Task: estimate the r2SCAN+U result for Ni$_2$GaO$_2$(BO$_3$) ludwigite.
Answer: mean atoms-in-molecules (AIM) basin volume for Ni 8.6 Å^3, mean atoms-in-molecules (AIM) basin volume for Ga 7.0 Å^3, mean atoms-in-molecules (AIM) basin volume for B 1.5 Å^3 and mean atoms-in-molecules (AIM) basin volume for O 11.5 Å^3

Q: What does r2SCAN+rVV10 give for 2H-tantalum ditelluride?
A: The mean atoms-in-molecules (AIM) basin volume for Ta is 16.2 Å^3 and the mean atoms-in-molecules (AIM) basin volume for Te is 33.3 Å^3.

Task: estimate the r2SCAN+U result for K$_3$CoO$_3$ (P6$_3$/m, hexagonal).
Answer: mean atoms-in-molecules (AIM) basin volume for K 20.5 Å^3, mean atoms-in-molecules (AIM) basin volume for Co 14.8 Å^3 and mean atoms-in-molecules (AIM) basin volume for O 19.1 Å^3

Task: estimate the r2SCAN meta-GGA result for Mn6SiB2 (Immm).
Answer: mean atoms-in-molecules (AIM) basin volume for Mn 10.5 Å^3, mean atoms-in-molecules (AIM) basin volume for Si 13.9 Å^3 and mean atoms-in-molecules (AIM) basin volume for B 8.6 Å^3